Formula & Case & Functional & Remark & Isotropic ¹¹⁵In hyperfine coupling [MHz] & Principal ¹¹⁵In hyperfine value (smallest in size) [MHz] & Principal ¹¹⁵In hyperfine value (middle in size) [MHz] & Principal ¹¹⁵In hyperfine value (largest in size) [MHz] \\
\hline
glassy InGaZnO₄ & In atom (neighbours O at 2.05, 2.08, 2.12, 2.13 and 2.45 Å; nearest metal Ga at 3.03 Å; 4.11 Å from the defect) at an O vacancy (charge +1; the missing O was bonded to 1 In and 3 Zn; nearest metals Zn at 2.0 Å, In at 2.1 Å, Zn at 2.2 Å, Zn at 2.5 Å and Zn at 3.4 Å) & r2SCAN & not checked against measurements; a learned potential made the glass; it may ionize in a larger cell; this method's Ga and In couplings were 30 to 70% too small in two measured radicals; the isotropic part lacks core polarization; this form is never the stable one in HSE06 & 134 & 133 & 133 & 137 \\